DFT results

GGA-PBEsol predicts that neutral $\mathrm{V_{S}}$ (next to 1 Bi and 2 La) in Rb$_{2}$LaBiS$_{4}$ (space group P2/m, #10) (32-atom cell, from the pure elements) has a defect formation energy of 3.35 eV.
HISS+SOC predicts that Cd$_{3}$S$_{2}$Te (010) (space group Fdd2, #43) (12.8 Å film) (remark: doubtful: it includes the strain energy of another functional's geometry) has a γ$_{surf}$ of 0.32 J m-2.
HSE gives BaTa$_{2}$Se$_{2}$S$_{4}$ (space group Cm, #8) a m$_{h}$* (harmonic average over directions) of 0.531 m_e.
HSE predicts that a two-dimensional structure of SiTe$_{2}$ has an electron affinity of 3.44 eV.
DFT-LDA predicts that Fe$_{2}$Te (space group P$\bar{3}$m1, #164) has an enthalpy of formation of -0.04 eV atom⁻¹.
r²SCAN predicts that a (100)-oriented film of SrIn$_{2}$Bi (about 10 Å thick (on the ordered crystal's own axes), with Ga for the outermost In) has a work function of 3.47 eV.
GGA-PBEsol gives a (100) film of BaMnN3 (about 8 Å thick (on the ordered crystal's own axes)) a theoretical band gap of 0.00 eV.
r²SCAN gives Ni$_{7}$Al$_{3}$ (space group C2/m, #12) an atomic volume of 11.1 Å^3/atom.
GGA-PBEsol predicts that $\mathrm{Cd_{In}}$ in Y$_{3}$Rh$_{2}$AuIn$_{3}$ (space group P$\bar{6}$2m, #189) (5.56% Cd) has a DOS near E$_{F}$ (about ±0.4 eV) of 0.630 states/eV per atom.
GGA-PBEsol gives neutral $\mathrm{V_{Sn}}$ in SnTe (space group P$\bar{3}$m1, #164) (36-atom cell, Te-rich) a defect formation energy of -0.47 eV.
r²SCAN gives monoclinic Pt$_{3}$Si (010) (11.7 Å film) a work function of 5.16 eV.
MVS gives Mg$_{2}$ZnTe$_{3}$ (010) (space group Cc, #9) (6.7 Å film) a theoretical band gap of 2.78 eV.
r²SCAN predicts that RbAgF$_{2}$ (10$\bar{1}$0) (space group R$\bar{3}$m, #166) (4.7 Å film) (remark: doubtful: it includes the strain energy of another functional's geometry) has a γ$_{surf}$ of 0.30 J m-2.
rVV10 predicts that a two-dimensional structure of SnTeS$_{4}$ (space group Pmn2$_{1}$, #31) (4 layers) has a cleavage energy E$_{cl}$ of 0.38 J m-2.
HSEsol predicts that Ba$_{2}$SbSnP (010) (space group P2$_{1}$/m, #11) (9.2 Å film) has an ionization potential of 3.82 eV.
GGA-PBEsol gives the (010) surface of HfMnO4 (space group P2/c) (10.3 Å film) (remark: not the ground state) a net spin moment of 0.50 μB per atom.